Simulation summary

* F at the asymmetric 104° grain boundary (2 -3 5)/(-1 0 -1) in MnP-type NiSi, minimum-energy arrangement found, solute density 3.16 atoms nm⁻²: DFT-PBEsol (remark: not checked against measurements; the solute changed the boundary's structure; may depend on the cell's size) mean segregation energy E_seg per solute atom referenced to the lowest-energy site in bulk NiSi (negative = favorable) -3.14 eV